{"formula": "a free-standing (101) film of 4 cation layers cut from polar orthorhombic (Pmn21) HfO2", "case": "indexed on a 3.4 × 5.1 × 3.8 Å cell, bare, faces named by its polarization as cut", "xc": "HSE06 on r²SCAN+rVV10 geometries", "remark": "not checked against measurements; the film left that phase as it relaxed, and what it became depends on the search", "slab energy in excess of the bulk crystal divided by the total area of both surfaces [J m-2]": 1.242, "ΔE vs. bulk monoclinic (P21/c) [meV per cation]": 642.3, "vacuum level difference between the polar faces (positive minus negative) [eV]": 0.00}